Simulation summary

1. Ga3AlN3Sb in P3m1: optB86b-vdW calculated band gap 0.00 eV